First-principles data

- In₂Ga₂AlN₅ (Cm), neutral Nᵢ, 30-atom simulation cell: vdW-DF-cx computed electronic gap between occupied and empty levels 0.000 eV